Computed values

Cleavage along the (01-12) plane of lithium tantalate (R3c, No. 161) (LiNbO3 prototype, cleavage through the 1.03 Å interlayer gap, complementary Li and O terminations) was studied in DFT-r2SCAN (remark: not checked against measurements), where its peak traction (in rigid separation) equals 25.2 GPa and its opening at the peak traction equals 0.45 Å.